Computed values

Crystal  Symmetry  System  Functional  Remark  Result
Sn2GeSi  Cm  -  HSE03  doubtful: the average over energy may be far from the value at the Fermi level itself, and can even change the other way  density of states within about 0.4 eV of the Fermi level 0.026 states/eV per atom
Ni2In3  P-3m1  -  SG4  -  density of states within about 0.4 eV of the Fermi level 0.352 states/eV per atom
L12 NbRh3  -  substitutional Pt impurity at the Rh site, doped with 8.33% platinum  GGA-PBEsol  -  density of states within about 0.4 eV of the Fermi level 0.598 states/eV per atom
Y3RuAl3Sn2  P31m  -  optB86b-vdW  -  density of states within about 0.4 eV of the Fermi level 0.386 states/eV per atom
TaPd  P4/nmm  In substituting for Pd, 1 in 16  GGA-PBEsol  -  density of states within about 0.4 eV of the Fermi level 0.692 states/eV per atom
Sc5BiSe4  Immm  neutral vacant Se site (site 2 of 2), supercell size: 30 atoms  DFT-LDA  -  density of states within about 0.4 eV of the Fermi level 0.617 states/eV per atom
Sc3Ru3BP2  P-62m  -  r²SCAN  -  density of states within about 0.4 eV of the Fermi level 0.224 states/eV per atom
MnAuZn6  P4/mmm  -  SOGGA  -  density of states within about 0.4 eV of the Fermi level 0.336 states/eV per atom; largest spin moment on one atom 3.143 μB
Ca2Au3Bi  P6/mmm  substitutional Ti impurity at the Ca site (next to 12 Au and 2 Ca), 1 out of 12  DFT-LDA  doubtful  density of states within about 0.4 eV of the Fermi level 0.401 states/eV per atom; net spin moment of the cell 0.401 μB
CrRu3  Imm2  neutral vacant Cr site, supercell size: 36 atoms  GGA-PBEsol  -  density of states within about 0.4 eV of the Fermi level 0.963 states/eV per atom
Fe6CoGe  R-3m  substitutional Cr impurity at the Fe site (next to 3 Co, 10 Fe and 1 Ge), 1 out of 24  r²SCAN  -  density of states within about 0.4 eV of the Fermi level 0.521 states/eV per atom; spin polarisation near the Fermi level -16.26 %; net spin moment of the cell 70.21 μB; largest spin moment on one atom 2.950 μB
Mg4Bi3  I-43d  neutral Mg antisite on the Bi site, supercell size: 28 atoms  r²SCAN  -  density of states within about 0.4 eV of the Fermi level 0.301 states/eV per atom
Ti2Se3  P-31c  neutral Ti vacancy (site 2 of 3), 40-atom cell  OFR2  -  density of states within about 0.4 eV of the Fermi level 0.653 states/eV per atom
NbTi2C3  P-3m1  neutral vacant Ti site, supercell size: 24 atoms  HSE  -  density of states within about 0.4 eV of the Fermi level 0.218 states/eV per atom
CuIn2  I4_1/acd  neutral In antisite on the Cu site, supercell size: 24 atoms  r²SCAN  -  density of states within about 0.4 eV of the Fermi level 0.295 states/eV per atom
AgGa6  P4/mmm  -  vdW-DF3-opt2  -  density of states within about 0.4 eV of the Fermi level 0.368 states/eV per atom
V2AlC MAX phase  P63/mmc  W substituting for V, 1 in 16  r2SCAN+SOC  -  density of states within about 0.4 eV of the Fermi level 0.525 states/eV per atom
B2 PdAl  Pm-3m  substitutional Cd impurity at the Pd site, 1 out of 16  AM05  -  density of states within about 0.4 eV of the Fermi level 0.321 states/eV per atom
Cu3SbS4  Pmn21  Fe substituting for Cu (site 1 of 2), 1 in 12  HSE  -  density of states within about 0.4 eV of the Fermi level 0.241 states/eV per atom; spin polarisation near the Fermi level 23.82 %; net spin moment of the cell 3.136 μB; largest spin moment on one atom 3.503 μB
SrCa2LaIr  P2/m  -  WC  -  density of states within about 0.4 eV of the Fermi level 0.757 states/eV per atom
Sr3Pt4Zn4  I-43m  substitutional Ba impurity at the Sr site, doped with 16.7% barium  HSE  -  density of states within about 0.4 eV of the Fermi level 0.305 states/eV per atom
HfMnIrRh  F-43m  neutral Hf antisite on the Rh site, supercell size: 32 atoms  BEEF-vdW  -  density of states within about 0.4 eV of the Fermi level 0.510 states/eV per atom; spin polarisation near the Fermi level -5.41 %; net spin moment of the cell 34.43 μB; largest spin moment on one atom 3.776 μB
BaCaN4  C2  -  HSE  -  density of states within about 0.4 eV of the Fermi level 0.377 states/eV per atom
Zr4InC2S  P-6m2  neutral Zr antisite on the In site, supercell size: 32 atoms  HSE  -  density of states within about 0.4 eV of the Fermi level 0.326 states/eV per atom